Simulation summary

rev-vdW-DF2 run on Ir(CH₂CHCH₂)(CO)₃ on H-precovered Ir(211) (5.5 H/nm²), 1.82 nm² cell (remark: an adsorbed state may be short-lived; it may split as it lands) finished: shortest bond from adsorbate Ir to surface Ir = 2.65 Å, shortest bond from adsorbate C to surface Ir = 1.97 Å, longest C-C bond length within the adsorbate = 1.49 Å